Computed values

We ran G0W0@HSE06 on Ca2As in I4/mmm (start: HSE06) and found that its smallest direct quasiparticle gap from G0W0 on top of HSE06 is 0.90 eV and its smallest vertical gap relative to the band gap E_g, both from HSE06-based G₀W₀ is 0.05 eV.